Simulation summary

With RPBE, we obtain for interstitial B at the coincidence interface of Al-terminated θ-CuAl2(001) with O-terminated α-quartz SiO2(0001) (1 solute per 1.08 nm², 3:5 surface unit cell match, twist angle 15°, SiO₂ strain 3.5% and -0.4%) (remark: not checked against measurements; an idealized interface, with no sites tried inside the SiO2; the partner has distorted) a segregation energy from an interstitial site in bulk CuAl2 (negative if bound) (most stable site) of -0.64 eV.
With DFT (PBEsol), we obtain for interstitial H at the metastable form of the coincidence interface of Al-terminated θ-CuAl2(001) with Ta-terminated WC-type TaN(0001) (1 solute per 1.08 nm², 3:15 surface unit cell match, twist angle 15°, TaN strain 0.1% and -3.7%) (remark: not checked against measurements; an idealized interface, with no sites tried inside the TaN; the clean interface may be only metastable) a segregation energy from an interstitial site in bulk CuAl2 (negative if bound) (most stable site) of -0.54 eV.
With DFT (PBEsol), we obtain for interstitial B at the (101)[010] symmetric tilt grain boundary in θ-CuAl2 (one solute atom per 0.92 nm²) (remark: not checked against measurements; a lower structure of the clean boundary exists) a segregation energy from an interstitial site in bulk CuAl2 (negative if bound) (most stable site) of -0.39 eV.
Calculations on interstitial F at the coincidence interface of Al-terminated θ-CuAl2(001) with two sheets of graphene (one solute atom per 1.08 nm², matched at 3:20 surface cells, rotated by 15°, graphene strained by 3.5% and -0.4%) with rev-vdW-DF2 (remark: not checked against measurements; an idealized interface, with no sites tried inside the graphene) yield a segregation energy from an interstitial site in bulk CuAl2 (negative if bound) (most stable site) of -1.07 eV.
Calculations on interstitial N at the coincidence interface of Al-terminated θ-CuAl2(001) with Ti(0001) (interfacial solute density of one atom per 1.08 nm², 3:15 surface cells in coincidence at 15°, titanium layer strained by 0.1% and -3.6%) with DFT (PBEsol) (remark: not checked against measurements; an idealized interface, with no sites tried inside the Ti; the partner has distorted; the interface was relaxed in a higher electronic state) yield a segregation energy from an interstitial site in bulk CuAl2 (negative if bound) (most stable site) of -2.12 eV.